Calculated properties

Within r²SCAN, Sr₃Cu₂Fe₂O₅S₂ in I4/mmm is found to have a magnetic moment of 0.00 μB per atom.